Computed values

Sr2Zn3Ga4Si (P-4m2), neutral Si interstitial, 30-atom cell by r²SCAN => density of states within about 0.4 eV of the Fermi level 0.272 states/eV per atom
AsBiLa4PTe (P2/m, no. 10) by GGA-PBEsol => density of states within about 0.4 eV of the Fermi level 0.346 states/eV per atom, energy of mixing from La4BiAs2Te and La4BiP2Te in the P2/m structure 1.104 meV/atom